Simulation summary

crystal  symmetry  experiment  method  remark  net moment [μB/atom]
CsAcZr2O6  Pmma  -  r²SCAN  -  0.0
Os2TbSiC  Cmcm  -  r²SCAN  4f moments left out  0.0
BiPtBa  P213  -  r2SCAN+rVV10  -  0.0
Be3Cu2Hf  P6/mmm  -  r²SCAN  -  0.0
Au2SrSiSe4  I222  -  r2SCAN+rVV10  -  0.0
ZrFeSi  Pnma  -  PBE  -  0.0
Nb4CrGe3  I4/mcm  -  r²SCAN  -  0.0
Na3Sm2(BO3)3  Amm2  -  r²SCAN  4f moments left out  0.0
SnGe2Cl6  P-31m  -  r2SCAN+rVV10  -  0.0
Bi2O2Se (bismuth oxyselenide)  I4/mmm  -  r2SCAN+D4  -  0.0
MgLi2Cl4  Cmc21  -  PBEsol  -  0.0
dhcp iron(I) hydride  -  FeH (ε' (double hcp), P63/mmc): saturation moment per atom = 1.1 μB (0 K, approximate, x about 1)  r²SCAN  -  1.3
TlLiSe  Pnma  -  HSE06  -  0.0
Zn2SrSi2  I4/mmm  -  r²SCAN  -  0.0
pyrite-type CdSe2  -  -  r2SCAN+rVV10  -  0.0
PaTe  Pm-3m  -  r2SCAN+rVV10  -  0.0